First-principles data

## Al2 Be1 Si2 in I-42d, No. 122
DFT (PBE) results
net spin moment: 0.00 Bohr magnetons per atom

## As4 Ca1 Th3 in Pm-3m, No. 221
phonons alone in r2SCAN, at 300 K results
electronic mean free path ℓ at T = 300 K calculated with r²SCAN: 11.5 nm

## N1 O1 Sc2 in R-3m, No. 166
DFT (PBEsol) results
ωln: 44.3 meV
defect-free London length λL: 39 nm
coherence length ξ of the defect-free superconductor: 5018 nm
λep⟨(ħω)²⟩: 764 meV²

## Al1 Ru2 Y2 in P4/mbm, No. 127
a learned potential, which relaxed it where DFT didn't results
equilibrium volume predicted by a machine-learned interatomic potential: 19.68 Å³ per atom
formation energy after relaxation with a machine-learned potential only: -0.433 eV atom⁻¹
ΔE_hull from MLFF-only structural relaxation: 59 meV/atom

## Na2 Ni1 O2 in Cmc21, No. 36
HSE06 hybrid DFT results
theoretical smallest direct gap: 4.05 eV

## F1 Li1 Na2 Te1 in P4/mmm, No. 123
HSE06+D3 results
net spin moment: 0.00 Bohr magnetons per atom

## As1 Ge2 Mn3 Pd3 in P-62m, No. 189
r2SCAN meta-GGA results
mean atomic volume: 15.6 Å³ per atom

## Be4 Cu1 V1 in P-3m1, No. 164
DFT-LDA results
minimum optical phonon frequency at q = 0: 159 cm⁻¹
maximum zone-center phonon frequency without the nonanalytic correction: 830 cm⁻¹

## As2 Na6 S7 in R3, No. 146
r2SCAN meta-GGA results
D_calc: 2.48 g/cm³
energy relative to competing phases: 18 meV/atom
cohesive energy: 3.14 eV atom⁻¹

## Ge2 La1 Re6 in P4/mmm, No. 123, element: Ge
a learned potential, harmonic, on a structure that the potential relaxed and DFT didn't results
lowest zone-center optical phonon frequency (MLIP, imaginary shown as negative): 92 cm⁻¹
highest Γ-point phonon frequency without LO-TO splitting (machine-learning potential): 269 cm⁻¹
minimum phonon frequency over cell-doubling q-points with a machine-learned interatomic potential (negative values denote imaginary frequencies): 39 cm⁻¹
largest imaginary phonon frequency from a machine-learning potential (given as negative, 0 if none): 0 cm⁻¹
phonon ω_max (MLIP): 280 cm⁻¹
first moment of the normalised phonon DOS from a machine-learned potential: 151 cm⁻¹

## As1 Ba1 Bi1 Ca1 Cd1 in Cmc21, No. 36
HSE06 with spin-orbit coupling results
Rashba parameter at the valence band maximum (HSE06): 0.80 eV Å
overall uniaxial spin fraction at the conduction band minimum in HSE06: 96 %
HSE06+SOC band gap indirectness (E_dir − Eg): 0.01 eV
overall weight of one spin axis in the VB-edge spin texture with the HSE06 hybrid functional: 57 %
ΔE_valley (VBM, HSE06): 0.000 meV

## YGa in Cmcm
r2SCAN+rVV10 results
D_calc: 5.57 g/cm³
energy relative to competing phases: -33 meV/atom
cohesive energy: 4.46 eV atom⁻¹
electronic density of states at the Fermi level N(EF): 0.53 per eV per atom

## B2 Lu1 O6 Sc1 in P21/c, No. 14
r2SCAN meta-GGA results
highest hole effective mass in any crystal direction: 2.88 m_0
splitting between the top two valence bands at the VBM: 0.00 eV
closest approach in energy of the next band to the lowest conduction band in the vicinity of the CBM: 0.00 eV
smallest energy separation to the next band among states near the valence band maximum: 0.00 eV
abs(Ec↑ − Ec↓): 0.00 eV
splitting between the spin-up and spin-down valence band maxima: 0.00 eV

## Cd2 K1 in Fd-3m, No. 227
DFT (PBEsol) results
D_calc: 5.16 g/cm³
electronic density of states at the Fermi level N(EF): 0.48 per eV per atom

## O4-type LiCoO2, non-spin-polarized
r2SCAN+U results
D_calc: 4.89 g/cm³
measured: LiCoO2 (layered rhombohedral, R-3m): density 5.05 g/cm³

## Ir3 Li2 Ru2 Tc1 in P-6m2, No. 187
a learned potential, on a structure that the potential relaxed and DFT didn't results
MLIP-relaxed volume (no DFT relaxation): 13.58 Å³ per atom
energy of formation ΔEf from a machine-learned interatomic potential at the geometry optimized with that potential rather than DFT: -0.078 eV atom⁻¹
ML-potential decomposition energy (negative if stable, structure relaxed by the potential and not by DFT): 91 meV/atom

## TbAlGeTe in P3m1
DFT (PBEsol) results
mean atomic volume: 25.9 Å³ per atom

## Ba1 Li2 Se4 Ti1 in I-42m, No. 121
HSE06 hybrid DFT results
theoretical smallest direct gap: 2.54 eV

## Ca1 Ir1 Sn2 in Cmcm, No. 63
r2SCAN meta-GGA results
heat of formation: -0.63 eV atom⁻¹

## Li2C3O6(OH)2 in C2/m, No. 12
r2SCAN+D4 results
mean atomic volume: 11.8 Å³ per atom

## K1 Li1 Se1 in P4/nmm, No. 129
r2SCAN meta-GGA results
net spin moment: 0.00 Bohr magnetons per atom

## Ca1 Cu1 P1 in P63/mmc, No. 194
PBE0 results
heat of formation: -0.98 eV atom⁻¹

## Na2BaSrH6 in R3
r2SCAN meta-GGA results
D_calc: 2.94 g/cm³
cohesive energy: 2.45 eV atom⁻¹

## NaGeNbO5 in Cc
r2SCAN meta-GGA results
D_calc: 4.32 g/cm³
cohesive energy: 5.60 eV atom⁻¹